Simulation summary

formula	symmetry	observed	method	enthalpy of formation [eV/atom]
LiRbS	No. 129	-	r2SCAN meta-GGA	-1.39
PbInRh3S2	No. 166	-	r2SCAN meta-GGA	-0.55
Sr2HoNbO6	P21/c	-	r2SCAN meta-GGA	-3.41
Li2CaGeO4 (lithium calcium germanate)	No. 121	-	r2SCAN meta-GGA	-2.45
Sr3SmRhO6	R-3c	-	r2SCAN meta-GGA	-2.77
ZrAs2	Pnma	-	r2SCAN meta-GGA	-0.96
BaNdInO4	P21/c	-	r2SCAN meta-GGA	-2.80
BiNF3	No. 15	-	r2SCAN+rVV10	-2.02
layered perovskite TiLaNaO4	-	-	r2SCAN meta-GGA	-3.24
V5Mg8O16	No. 1	-	r2SCAN+U	-2.78
orthorhombic terbium cobaltite	-	-	r2SCAN+U	-2.61
RhSrTeO6	No. 149	-	r2SCAN meta-GGA	-1.62
Li2PtH2	Immm	-	r2SCAN meta-GGA	-0.55
CuPt7	No. 225	-	r2SCAN meta-GGA	-0.08
rhombohedral CaC6	-	-	r2SCAN meta-GGA	-0.06
IrRuSrO6	No. 149	-	r2SCAN meta-GGA	-1.53
VSrSiO5	No. 15	-	r2SCAN+U	-3.04
SnB2S4	No. 66	-	r2SCAN meta-GGA	-0.45
pyrite iron disulfide	-	formation enthalpy -178.2 kJ/mol (pyrite, 298 K)	r2SCAN meta-GGA	-0.51
MnZrF6 (manganese hexafluorozirconate)	No. 148	-	r2SCAN+U	-3.64
DyCs2Cl5	No. 62	-	r2SCAN+rVV10	-2.61
Ag2MnF6	P-3	-	r2SCAN+U	-2.01
KYbC2O6	No. 15	-	r2SCAN meta-GGA	-2.20
SnZnCu2Se3S	No. 1	-	r2SCAN meta-GGA	-0.50